With HSE06, we obtain for CaSn2S3 (I4/mmm) (remark: doubtful) a calculated minimum direct band gap of 0.478 eV.